PBEsol run on Ag2In2GeS6 in Cc, +3.38% shear strain between [010] and [001] finished: CBM effective mass = 0.18 m_0
PBEsol run on trigonal Al3AsP2 in P3m1, trigonal, -0.75% uniaxial deformation along [0001] finished: mean lateral strain ε_lat = 0.165 %
HSE06@PBE run on GeHfSiTe8Zr, 2D sheet, uniaxial strain of -1% parallel to the shortest primitive vector finished: electron affinity χ = 3.62 eV
PBE run on orthorhombic NbSi6Ta2 in C222, orthorhombic, (001) plane strained biaxially by +0.8% finished: unit cell dimension a = 4.845 angstrom, b-axis length = 8.396 angstrom, cell length c = 6.582 angstrom, crystallographic density Dx = 7.730 g/cm^3, average distance from each atom to its closest neighbor = 2.584 angstrom, minimum first-shell distance around Nb = 2.616 angstrom
PBE run on rhombohedral CoRu3Si10Ti in R3m, rhombohedral finished: E_f = -0.32 eV atom⁻¹
PBEsol run on cubic AlLiMn4Se8 in F-43m, cubic (remark: not the ground state) finished: near-Fermi-level density of states (DOS, window half-width ≈ 0.4 eV) = 0.604 states/eV per atom, degree of spin polarisation around EF = 7.79 %, largest on-site spin moment = 3.323 μ_B
LDA run on orthorhombic C4LiSn2 in Amm2, orthorhombic finished: volume = 13.8 Å³/atom
LAK run on tetragonal LaNaO6Sn2 in P4/mmm, tetragonal finished: CBM effective mass = 0.26 m_0
r²SCAN run on hexagonal BaSe in P6_3/mmc, hexagonal, pressure 0.5 GPa, wurtzite (B4) input structure finished: crystallographic density Dx = 4.074 g/cm^3, average distance from each atom to its closest neighbor = 3.211 angstrom, min. NN distance for Ba = 3.211 angstrom; vs experiment: BaSe (cubic, Fm-3m) at ambient pressure: density = 5.02 g/cm³ (298 K)
r2SCAN+rVV10 run on ScTaBi2Cl2 in P2/m finished: near-Fermi-level density of states (DOS, window half-width ≈ 0.2 eV) = 0.433 states/eV per atom
PBEsol run on tetragonal Si11Sn in P-4m2, tetragonal, (001) plane strained biaxially by +1% finished: strain energy = 1.978 meV atom⁻¹, mean in-plane stress (negative in compression) = 1.498 GPa
PBE0@PBE run on 2H-AlP, at 1 GPa finished: calculated E_gap = 3.32 eV; vs experiment: AlP (F-43m) at ambient pressure: band gap = 2.45 eV (300 K)
RPBE run on AgCuGa2Se4 in I-4, at 6 GPa finished: calculated minimum vertical band gap = 0.530 eV
GFN1-xTB (tight binding) run on 3R graphite (C), (0001) plane strained biaxially by +1.5% (remark: without LO-TO splitting) finished: maximum zone-center phonon frequency (no LO-TO splitting) = 1406 cm-1; vs experiment: unstrained C (diamond, Fd-3m): highest zone-centre phonon = 1332 cm⁻¹ (single crystal, Raman)
HSE06 run on monoclinic HfO8Ti3 in Cm, monoclinic finished: calculated minimum vertical band gap = 4.193 eV
r2SCAN+rVV10 run on monoclinic Pt6Ta5Ti in P2/m, monoclinic, at 12 GPa finished: near-Fermi-level density of states (DOS, window half-width ≈ 0.4 eV) = 0.548 states/eV per atom
PBE run on Cu5S3Se2 in R3m finished: E_f = -0.16 eV atom⁻¹
MACE-MPA-0 (machine-learned potential) run on trigonal CrP2Ta in P3m1, trigonal finished: lowest ω_opt(Γ) (< 0 if imaginary) = -43.99 cm-1
HSE06@PBE run on orthorhombic O5Ta2 in Pmm2, orthorhombic, (001) plane strained biaxially by -3% finished: calculated E_gap = 4.03 eV; vs experiment: unstrained O5Ta2 (phase not stated): band gap = 4.0 eV
PBE run on trigonal SSn3Te2 in P-3m1, trigonal, +2% strain along the [0001] axis, no transverse cell relaxation finished: strain energy = 2.227 meV atom⁻¹, applied uniaxial stress (σ > 0 for tension) = 1.255 GPa
LDA run on tetragonal Si3Sn in P-4m2, tetragonal, +3% equibiaxial strain in (001), other strain components zero finished: lowest ω_opt(Γ) (< 0 if imaginary) = 102.5 cm-1
PBE+D4 run on monoclinic Al3AsPSb in Cm, monoclinic finished: E_f = -0.34 eV atom⁻¹
rev-vdW-DF2 run on trigonal Ag2AlNi in P3m1, trigonal, at 2.5 GPa finished: near-Fermi-level density of states (DOS, window half-width ≈ 0.2 eV) = 0.487 states/eV per atom
PBE run on orthorhombic O3SiZn in Ibam, orthorhombic, (001) plane strained biaxially by +1.5% finished: calculated E_gap = 3.58 eV